Simulation summary

At the HSE06 with spin–orbit coupling level, free carriers (electrons) in Nb$_{2}$Co$_{2}$InSb (I-42d) shows a Seebeck coefficient at 900 K (doping 1e+18 per cm³) of -364 μV/K, a Seebeck coefficient at 900 K (doping 1e+19 per cm³) of -523 μV/K, a Seebeck coefficient at 900 K (doping 1e+20 per cm³) of -334 μV/K and a Seebeck coefficient at 900 K (doping 1e+21 per cm³) of -155 μV/K. According to HSE06 with spin–orbit coupling, p-type conduction in CuGaSeS (I2$_{1}$2$_{1}$2$_{1}$) has a Seebeck coefficient at 900 K (doping 1e+18 per cm³) of 722 μV/K, a Seebeck coefficient at 900 K (doping 1e+19 per cm³) of 524 μV/K, a Seebeck coefficient at 900 K (doping 1e+20 per cm³) of 330 μV/K and a Seebeck coefficient at 900 K (doping 1e+21 per cm³) of 161 μV/K. At the HSE06 with spin–orbit coupling level, p-type conduction in AgGaP$_{2}$S$_{6}$ (C2) shows a Seebeck coefficient at 900 K (doping 1e+18 per cm³) of 744 μV/K, a Seebeck coefficient at 900 K (doping 1e+19 per cm³) of 546 μV/K, a Seebeck coefficient at 900 K (doping 1e+20 per cm³) of 349 μV/K and a Seebeck coefficient at 900 K (doping 1e+21 per cm³) of 163 μV/K. According to r2SCAN with spin–orbit coupling, free carriers (electrons) in K2NiF4-type barium orthostannate has a Seebeck coefficient at 900 K (doping 1e+18 per cm³) of -523 μV/K, a Seebeck coefficient at 900 K (doping 1e+19 per cm³) of -327 μV/K and a Seebeck coefficient at 900 K (doping 1e+20 per cm³) of -150 μV/K. At the r2SCAN with spin–orbit coupling level, p-type conduction in Ca$_{3}$SiO$_{4}$Br$_{2}$ (P-1) shows a Seebeck coefficient at 900 K (doping 1e+18 per cm³) of 786 μV/K, a Seebeck coefficient at 900 K (doping 1e+19 per cm³) of 588 μV/K, a Seebeck coefficient at 900 K (doping 1e+20 per cm³) of 390 μV/K and a Seebeck coefficient at 900 K (doping 1e+21 per cm³) of 196 μV/K. According to r2SCAN with spin–orbit coupling, free carriers (electrons) in Mg$_{2}$AlSbO$_{6}$ (R3) has a Seebeck coefficient at 900 K (doping 1e+18 per cm³) of -528 μV/K, a Seebeck coefficient at 900 K (doping 1e+19 per cm³) of -332 μV/K and a Seebeck coefficient at 900 K (doping 1e+20 per cm³) of -152 μV/K. At the r2SCAN with spin–orbit coupling level, free carriers (electrons) in La$_{2}$Hf$_{2}$O$_{5}$S$_{2}$ (I4/mmm) shows a Seebeck coefficient at 900 K (doping 1e+18 per cm³) of -586 μV/K, a Seebeck coefficient at 900 K (doping 1e+19 per cm³) of -388 μV/K, a Seebeck coefficient at 900 K (doping 1e+20 per cm³) of -190 μV/K and a Seebeck coefficient at 900 K (doping 1e+21 per cm³) of -39 μV/K. At the HSE06 with spin–orbit coupling level, p-type conduction in ordered GeTe$_{0.8}$Se$_{0.2}$ (I4/mmm) shows a Seebeck coefficient at 900 K (doping 1e+18 per cm³) of 132 μV/K, a Seebeck coefficient at 900 K (doping 1e+19 per cm³) of 199 μV/K, a Seebeck coefficient at 900 K (doping 1e+20 per cm³) of 218 μV/K and a Seebeck coefficient at 900 K (doping 1e+21 per cm³) of 89 μV/K. According to HSE06 with spin–orbit coupling, p-type conduction in Ca$_{3}$Ti$_{2}$O$_{7}$ (Cmc2$_{1}$) (remark: The holes are so heavy that they may hop rather than move in bands, which the calculation assumes) has a Seebeck coefficient at 900 K (doping 1e+18 per cm³) of 881 μV/K, a Seebeck coefficient at 900 K (doping 1e+19 per cm³) of 683 μV/K, a Seebeck coefficient at 900 K (doping 1e+20 per cm³) of 485 μV/K and a Seebeck coefficient at 900 K (doping 1e+21 per cm³) of 286 μV/K. According to r2SCAN with spin–orbit coupling, free carriers (electrons) in SrGa$_{2}$Te$_{4}$ (I422) (remark: The undoped crystal's own electrons and holes change the coefficient by 10 μV/K or more up to 10¹⁸ per cm³ at 600 K and up to 10¹⁹ at 900 K, and the second set's often at heavier doping and lower temperature too. Those values hang on the gap, and on giving electrons and holes the same relaxation time. r2SCAN usually makes a gap too narrow. HSE06 gives these bands a gap of 0.71 eV) has a Seebeck coefficient at 900 K (doping 1e+18 per cm³) of -167 μV/K, a Seebeck coefficient at 900 K (doping 1e+19 per cm³) of -223 μV/K and a Seebeck coefficient at 900 K (doping 1e+20 per cm³) of -94 μV/K. At the r2SCAN with spin–orbit coupling level, electrons in Ba2Ti4O9F2 (C2/m) shows a Seebeck coefficient at 900 K (doping 1e+18 per cm³) of -760 μV/K, a Seebeck coefficient at 900 K (doping 1e+19 per cm³) of -562 μV/K, a Seebeck coefficient at 900 K (doping 1e+20 per cm³) of -363 μV/K and a Seebeck coefficient at 900 K (doping 1e+21 per cm³) of -162 μV/K. At the HSE06 with spin–orbit coupling level, holes in BiPtSbO6 (P-31c) shows a Seebeck coefficient at 900 K (doping 1e+18 per cm³) of 754 μV/K, a Seebeck coefficient at 900 K (doping 1e+19 per cm³) of 556 μV/K, a Seebeck coefficient at 900 K (doping 1e+20 per cm³) of 357 μV/K and a Seebeck coefficient at 900 K (doping 1e+21 per cm³) of 157 μV/K. At the HSE06 with spin–orbit coupling level, electrons in TlAlSiO4 (Pnma) shows a Seebeck coefficient at 900 K (doping 1e+18 per cm³) of -561 μV/K, a Seebeck coefficient at 900 K (doping 1e+19 per cm³) of -364 μV/K and a Seebeck coefficient at 900 K (doping 1e+20 per cm³) of -178 μV/K. At the r2SCAN with spin–orbit coupling level, free carriers (electrons) in Sr$_{2}$CdAs$_{2}$ (Cmc2$_{1}$) shows a Seebeck coefficient at 900 K (doping 1e+18 per cm³) of -406 μV/K, a Seebeck coefficient at 900 K (doping 1e+19 per cm³) of -222 μV/K and a Seebeck coefficient at 900 K (doping 1e+20 per cm³) of -107 μV/K. At the r2SCAN with spin–orbit coupling level, p-type conduction in LiDyGe (P-62m) (remark: The undoped crystal's own electrons and holes change the coefficient by 10 μV/K or more up to 10²⁰ per cm³ at 300 K, up to 10²⁰ at 600 K and up to 10²¹ at 900 K, and the second set's often at heavier doping and lower temperature too. Those values, of which some even have their sign reversed, hang on the overlap, and on giving electrons and holes the same relaxation time. r2SCAN can close a real gap. In the DFT code and without spin-orbit coupling, HSE06 gives these bands no gap) shows a Seebeck coefficient at 900 K (doping 1e+18 per cm³) of -27 μV/K, a Seebeck coefficient at 900 K (doping 1e+19 per cm³) of -25 μV/K, a Seebeck coefficient at 900 K (doping 1e+20 per cm³) of 3 μV/K and a Seebeck coefficient at 900 K (doping 1e+21 per cm³) of 94 μV/K. At the HSE06 with spin–orbit coupling level, holes in Ba2TeSe5 (Cm) shows a Seebeck coefficient at 900 K (doping 1e+18 per cm³) of 613 μV/K, a Seebeck coefficient at 900 K (doping 1e+19 per cm³) of 471 μV/K, a Seebeck coefficient at 900 K (doping 1e+20 per cm³) of 279 μV/K and a Seebeck coefficient at 900 K (doping 1e+21 per cm³) of 113 μV/K. According to HSE06, free carriers (electrons) in ErAgPb (P-62m) has a Seebeck coefficient at 900 K (doping 1e+18 per cm³) of -4 μV/K, a Seebeck coefficient at 900 K (doping 1e+19 per cm³) of -5 μV/K, a Seebeck coefficient at 900 K (doping 1e+20 per cm³) of -9 μV/K and a Seebeck coefficient at 900 K (doping 1e+21 per cm³) of -22 μV/K. At the HSE06 with spin–orbit coupling level, holes in Mg2Si (Fm-3m) shows a Seebeck coefficient at 900 K (doping 1e+18 per cm³) of 26 μV/K, a Seebeck coefficient at 900 K (doping 1e+19 per cm³) of 336 μV/K, a Seebeck coefficient at 900 K (doping 1e+20 per cm³) of 298 μV/K and a Seebeck coefficient at 900 K (doping 1e+21 per cm³) of 122 μV/K. According to r2SCAN with spin–orbit coupling, p-type conduction in Si$_{2}$BAs (I-42d) (remark: The undoped crystal's own electrons and holes change the coefficient by 10 μV/K or more up to 10¹⁸ per cm³ at 300 K, up to 10¹⁹ at 600 K and up to 10²⁰ at 900 K, and the second set's often at heavier doping and lower temperature too. Those values hang on the gap, and on giving electrons and holes the same relaxation time. r2SCAN usually makes a gap too narrow. HSE06 gives these bands a gap of 0.58 eV) has a Seebeck coefficient at 900 K (doping 1e+18 per cm³) of 5 μV/K, a Seebeck coefficient at 900 K (doping 1e+19 per cm³) of 67 μV/K, a Seebeck coefficient at 900 K (doping 1e+20 per cm³) of 236 μV/K and a Seebeck coefficient at 900 K (doping 1e+21 per cm³) of 111 μV/K. At the r2SCAN with spin–orbit coupling level, free carriers (electrons) in BaGa$_{4}$O$_{7}$ (P6$_{3}$/m) shows a Seebeck coefficient at 900 K (doping 1e+18 per cm³) of -492 μV/K, a Seebeck coefficient at 900 K (doping 1e+19 per cm³) of -297 μV/K and a Seebeck coefficient at 900 K (doping 1e+20 per cm³) of -125 μV/K. At the r2SCAN with spin–orbit coupling level, p-type conduction in magnesium nitrate (Pa-3) (remark: The holes are so heavy that they may hop rather than move in bands, which the calculation assumes) shows a Seebeck coefficient at 900 K (doping 1e+18 per cm³) of 968 μV/K, a Seebeck coefficient at 900 K (doping 1e+19 per cm³) of 770 μV/K, a Seebeck coefficient at 900 K (doping 1e+20 per cm³) of 571 μV/K and a Seebeck coefficient at 900 K (doping 1e+21 per cm³) of 372 μV/K. At the r2SCAN with spin–orbit coupling level, free carriers (electrons) in Ca$_{2}$NbN$_{3}$ (C2/c) shows a Seebeck coefficient at 900 K (doping 1e+18 per cm³) of -638 μV/K, a Seebeck coefficient at 900 K (doping 1e+19 per cm³) of -440 μV/K, a Seebeck coefficient at 900 K (doping 1e+20 per cm³) of -248 μV/K and a Seebeck coefficient at 900 K (doping 1e+21 per cm³) of -93 μV/K. At the HSE06 with spin–orbit coupling level, p-type conduction in In$_{3}$SbS$_{6}$ (P2$_{1}$/m) shows a Seebeck coefficient at 900 K (doping 1e+18 per cm³) of 747 μV/K, a Seebeck coefficient at 900 K (doping 1e+19 per cm³) of 548 μV/K, a Seebeck coefficient at 900 K (doping 1e+20 per cm³) of 351 μV/K and a Seebeck coefficient at 900 K (doping 1e+21 per cm³) of 159 μV/K. According to r2SCAN with spin–orbit coupling, p-type conduction in KYTe$_{2}$ (R-3m) has a Seebeck coefficient at 900 K (doping 1e+18 per cm³) of 568 μV/K, a Seebeck coefficient at 900 K (doping 1e+19 per cm³) of 373 μV/K, a Seebeck coefficient at 900 K (doping 1e+20 per cm³) of 191 μV/K and a Seebeck coefficient at 900 K (doping 1e+21 per cm³) of 73 μV/K. At the r2SCAN with spin–orbit coupling level, electrons in Zn4V2O9 (P21) shows a Seebeck coefficient at 900 K (doping 1e+18 per cm³) of -731 μV/K, a Seebeck coefficient at 900 K (doping 1e+19 per cm³) of -533 μV/K, a Seebeck coefficient at 900 K (doping 1e+20 per cm³) of -334 μV/K and a Seebeck coefficient at 900 K (doping 1e+21 per cm³) of -133 μV/K. According to r2SCAN with spin–orbit coupling, electrons in CdZnSeS (P3m1) has a Seebeck coefficient at 900 K (doping 1e+18 per cm³) of -394 μV/K, a Seebeck coefficient at 900 K (doping 1e+19 per cm³) of -206 μV/K and a Seebeck coefficient at 900 K (doping 1e+20 per cm³) of -72 μV/K. According to HSE06 with spin–orbit coupling, electrons in ZnSnAsP (Cc) has a Seebeck coefficient at 900 K (doping 1e+18 per cm³) of -391 μV/K, a Seebeck coefficient at 900 K (doping 1e+19 per cm³) of -236 μV/K and a Seebeck coefficient at 900 K (doping 1e+20 per cm³) of -184 μV/K. According to r2SCAN with spin–orbit coupling, free carriers (electrons) in barium samarium niobate (Fm-3m) has a Seebeck coefficient at 900 K (doping 1e+18 per cm³) of -768 μV/K, a Seebeck coefficient at 900 K (doping 1e+19 per cm³) of -570 μV/K, a Seebeck coefficient at 900 K (doping 1e+20 per cm³) of -371 μV/K and a Seebeck coefficient at 900 K (doping 1e+21 per cm³) of -175 μV/K. According to HSE06 with spin–orbit coupling, p-type conduction in Ag$_{2}$SiS$_{3}$ (P2$_{1}$/c) has a Seebeck coefficient at 900 K (doping 1e+18 per cm³) of 762 μV/K, a Seebeck coefficient at 900 K (doping 1e+19 per cm³) of 564 μV/K, a Seebeck coefficient at 900 K (doping 1e+20 per cm³) of 366 μV/K and a Seebeck coefficient at 900 K (doping 1e+21 per cm³) of 176 μV/K. According to r2SCAN with spin–orbit coupling, electrons in RhIn3 (P42/mnm) (remark: The undoped crystal's own electrons and holes change the coefficient by 10 μV/K or more up to 10²¹ per cm³ at 300 K, up to 10²¹ at 600 K and up to 10²¹ at 900 K, and the second set's often at heavier doping and lower temperature too. Those values, of which some even have their sign reversed, hang on the overlap, and on giving electrons and holes the same relaxation time. HSE06 gives these bands no gap) has a Seebeck coefficient at 900 K (doping 1e+18 per cm³) of -16 μV/K, a Seebeck coefficient at 900 K (doping 1e+19 per cm³) of -16 μV/K, a Seebeck coefficient at 900 K (doping 1e+20 per cm³) of -16 μV/K and a Seebeck coefficient at 900 K (doping 1e+21 per cm³) of -20 μV/K. At the HSE06 with spin–orbit coupling level, p-type conduction in CsSbS$_{2}$ (P2$_{1}$/c) shows a Seebeck coefficient at 900 K (doping 1e+18 per cm³) of 790 μV/K, a Seebeck coefficient at 900 K (doping 1e+19 per cm³) of 592 μV/K, a Seebeck coefficient at 900 K (doping 1e+20 per cm³) of 393 μV/K and a Seebeck coefficient at 900 K (doping 1e+21 per cm³) of 191 μV/K. According to HSE06 with spin–orbit coupling, p-type conduction in CaAgAsO$_{4}$ (Cmcm) has a Seebeck coefficient at 900 K (doping 1e+18 per cm³) of 804 μV/K, a Seebeck coefficient at 900 K (doping 1e+19 per cm³) of 606 μV/K, a Seebeck coefficient at 900 K (doping 1e+20 per cm³) of 408 μV/K and a Seebeck coefficient at 900 K (doping 1e+21 per cm³) of 211 μV/K.